{"formula": "SnGe3S2TeSe", "sg": "Cm", "xc": "PBEsol", "excess enthalpy over a mechanical mixture of R3m SnGe3S2Se2 and R3m SnGe3S2Te2 [meV per atom]": 6.575}
{"formula": "Sn2Ge6S4Te3Se", "sg": "Cm", "xc": "HSE06", "remark": "doubtful: it includes the strain energy of another functional's geometry", "excess enthalpy over a mechanical mixture of R3m SnGe3S2Se2 and R3m SnGe3S2Te2 [meV per atom]": 1.638}